First-principles data

- Al₄SnSiO₁₀ (space group Amm2, No. 38): LDA (remark: doubtful) hole conductivity effective mass (directional harmonic mean) 2.614 m_0
- WMoSi₄ (space group P4/mmm, No. 123): GGA-PBE unit-cell parameter a 3.226 angstrom, c 7.877 angstrom, density 7.945 g/cm^3, mean nearest-neighbour (NN) spacing 2.611 angstrom, shortest interatomic distance d_min 2.592 angstrom
- Ag₂ClBr (space group R3̄m, No. 166), Pb_Ag, 1/14 substitution: PET-OMat-S (machine-learned potential) substitution energy -0.37 eV
- NbWSi₄ (space group Cmmm, No. 65): GGA-PBEsol mean atomic volume 13.9 A^3/atom
- HfTiN₂ (space group Pmmn, No. 59): LDA DOS within ~0.2 eV of E_F 0.356 states/eV per atom
- TaWN₂(112̄0) (space group P6̄m2, No. 187), film 7.3 angstroms in thickness: LDA work function Φ 4.53 eV
- InAlS₃ (space group R32, No. 155), Zn_In, 1/6 substitution: GGA-PBE substitution energy 1.07 eV
- SnWO₅ (space group Pmc2₁, No. 26), Nb_Sn, 1/4 substitution: GGA-PBE theoretical largest gap near E_F 0.630 eV, theoretical HOMO-LUMO energy gap ΔE_HL 0.000 eV
- WSiC₂ (space group P6₃mc, No. 186), Ga_Si, 1/8 substitution: GGA-PBE DOS within ~0.4 eV of E_F 0.379 states/eV per atom
- tetragonal BiOBr (space group P4/nmm, No. 129), 2D slab, thickness of 2 layers: r²SCAN electron affinity (EA) 4.78 eV
- Ca₃BN₃(110) (space group P4/mmm, No. 123), film 10.0 angstroms in thickness: GGA-PBE theoretical band gap 0.94 eV
- AuInTe₂(112̄0) (space group P3m1, No. 156), film 4.5 angstroms in thickness: GGA-PBEsol electron affinity (EA) 3.89 eV
- NbWMo (space group P3m1, No. 156), neutral V_Mo, 27-atom cell, chemical potentials of the pure elements: r²SCAN (remark: doubtful) formation enthalpy 4.27 eV
- Al₂Cu (space group P3̄m1, No. 164), Au_Cu, in-plane biaxial strain of +2%, (0001) orientation (pseudocubic {111}), 1-in-9 substitution: PBE+rVV10L DOS within ~0.4 eV of E_F 0.294 states/eV per atom
- AlAs (space group I-4m2), neutral As vacancy, under +1.5% of biaxial strain in the (001) plane, 32-atom cell: GGA-PBE average displacement of first-nearest-neighbor atoms away from the defect site -0.206 angstrom, largest displacement of a host atom 0.228 angstrom
- Cs₃HF₂(001) (space group Immm, No. 71), film 6.4 angstroms in thickness: r²SCAN electron affinity (EA) 0.32 eV
- alpha-Si₃N₄, Al_Si (site 2 of 2), 1/12 substitution: MACE-MPA-0+D3(BJ) (machine-learned potential) substitution energy 0.81 eV
- TiGeO₄(100) (space group Cmmm, No. 65), film 12.8 angstroms in thickness: r²SCAN+rVV10 ionization potential 7.94 eV
- Cu₂ZrP₂(0001) (space group P3̄m1, No. 164), film 12.2 angstroms in thickness: vdW-DF-C09 DOS within ~0.2 eV of E_F 0.181 states/eV per atom
- Sn2GeSiO8 (space group Cmmm), Ga substituting for Sn, 1 in 4: GGA-PBE unit-cell parameter a 6.392 angstrom, unit cell dimension b 6.562 angstrom, c 5.992 angstrom, ⟨d⟩ from the doped site to its 6 NNs 2.008 angstrom, change in cell volume per atom -1.878 %
- NaAlAsI (space group Fmmm): LDA conduction-band effective mass 0.14 m_0
- L12 Fe₃Ni: PET-OMat-S (machine-learned potential) VRH shear modulus G 67.41 GPa, modulus of elasticity (Hill average) 166.6 GPa, mixing energy relative to Fe and Ni in the Fm3̄m structure -21.95 meV/atom, Poisson's ratio (Voigt–Reuss–Hill average) 0.236, longitudinal sound speed in the polycrystalline material 4.658 km/s, speed of sound (shear waves, polycrystal) 2.738 km/s
- tetragonal Fe₂As(100), film 3.7 angstroms in thickness: r²SCAN (remark: doubtful: it includes the strain energy of another functional's geometry) γ_surf 1.02 J/m2
- LaCu2InO4 (space group C2/m), under +2% of biaxial strain in the (001) plane (on the ordered crystal's own axes): GGA-PBE unit-cell parameter a 11.92 angstrom, unit cell dimension b 3.716 angstrom, c 6.145 angstrom
- β-SnF2 (space group P212121), (001) surface, 8.2 Å film: GGA-PBEsol (remark: doubtful: the cells may differ in a second way, such as a distortion that only some of them made, so their differences needn't come from the stated change) γ_surf 0.11 J/m2
- Ca2CuO2Cl2 (space group I4/mmm), (100) surface, 7.7 Å film: GGA-PBEsol DOS within ~0.2 eV of E_F 0.310 states/eV per atom
- HfMoAs₂ (space group Imm2, No. 44), neutral Oᵢ, periodic cell with 36 atoms: WC DOS within ~0.4 eV of E_F 0.280 states/eV per atom
- Ta3CN2 (space group P-6m2), neutral C vacancy, 24-atom cell, from the pure elements: GGA-PBE formation enthalpy 2.10 eV
- Re3Ni, (0001) film, about 9 Å thick: MS2 DOS within ~0.2 eV of E_F 0.562 states/eV per atom
- AuBe5-type ZrNi₅ (space group F4̄3m, No. 216), neutral V_Ni (16-fold site), periodic cell with 24 atoms: LDA total spin moment per cell 0.000 Bohr magnetons, largest single-site spin moment (m_max) 0.000 Bohr magnetons
- In5GaAs6 (space group Cm): PET-OMat-S (machine-learned potential) VRH shear modulus G 26.67 GPa, modulus of elasticity (Hill average) 67.89 GPa, Poisson's ratio (Voigt–Reuss–Hill average) 0.273, theoretical Vickers hardness (H_v, empirical model) 4.028 GPa, longitudinal sound speed in the polycrystalline material 4.018 km/s, speed of sound (shear waves, polycrystal) 2.247 km/s
- hexagonal Lu₂O₃(0001), film 17.2 angstroms in thickness: WC ionization potential 6.42 eV